Q: What does rev-vdW-DF2 give for the reaction O2* → 2 O* on Ni/Si-terminated NiSi(010) (axes b < a < c) (remark: this method missed its lab check; it probably has a faster way to split; no saddle was found on the path)?
A: The energy of the highest point on the proposed path relative to the adsorbed reactant is 0.00 eV and the maximum energy along the proposed reaction path, relative to the gas-phase reactant is -3.28 eV.

Q: What does r2SCAN+rVV10//rev-vdW-DF2 give for breakdown of Ru(CH3)Cl(CO)3 already adsorbed on ruthenium (0001) into RuCl(CO)3* and CH3* (remark: the same calculation in rev-vdW-DF2 missed its lab check; no saddle, as the path falls straight to the products)?
A: The energy of the highest point on the proposed path relative to the adsorbed reactant is 0.22 eV.